Calculated properties

HISS run on Mn₂ZrWO₈ (Cmmm) (remark: not the ground state) finished: calculated band gap = 3.21 eV
MGGAC run on double perovskite Ba₂CaReO₆ (100) surface (I4/m), 11.8 Å thick layer finished: density of states within about 0.2 eV of the Fermi level = 0.560 states/eV per atom
DFT-HSE06 run on Ga₂PSb (010) surface (Cm), 10.2 Å thick layer finished: mean distance to the nearest neighbour = 2.423 Å, distance between the film's outermost nuclei = 8.978 Å, shortest distance between two atoms = 2.316 Å
r2SCAN+D3(BJ) run on β-arsenic telluride, freestanding sheet, 3-layer stack finished: cleavage energy = 0.38 J/m2